Computed values

Compound	Functional	Remark	Minimum thermal conductivity at 300 K (Cahill-Pohl model) [W/m·K]	Cahill-Pohl minimum thermal conductivity at high temperature [W/m·K]	Longitudinal sound velocity [km/s]	Transverse elastic wave velocity [km/s]
amorphous B25C48H27 (2.007 g/cc)	r2SCAN+rVV10	a learned potential made the glass	1.9	3.3	10.6	5.94
amorphous Hf57Ti23La20 oxide	r2SCAN+rVV10	a learned potential made the glass	0.90	1.0	4.93	2.50
an amorphous solid of 38.3% CaO, 18.5% Al2O3, 36.8% SiO2, 6.5% MgO by moles	r2SCAN+rVV10	a learned potential made the glass	1.1	1.3	6.07	3.40
amorphous C91H9 (2.375 g/cc)	r2SCAN+rVV10	a learned potential made the glass	1.9	3.8	12.4	7.23
amorphous Ge7Sb23Se20S50 (at.%)	r2SCAN+rVV10	a learned potential made the glass; its conductivities tend to be high	0.30	0.31	2.43	1.33
amorphous SiO2–TiO2 (85 mol% SiO2, 15 mol% TiO2)	r2SCAN+rVV10	a learned potential made the glass	0.97	1.1	5.51	3.24
amorphous SiO2–ZrO2 (78 mol% SiO2, 22 mol% ZrO2)	r2SCAN+rVV10	a learned potential made the glass	0.97	1.1	5.39	3.13
amorphous SiO2–K2O–MgO (82.8 mol% SiO2, 7.5 mol% K2O, 9.7 mol% MgO)	r2SCAN+rVV10	a learned potential made the glass; the cells have voids	0.96	1.1	5.27	3.21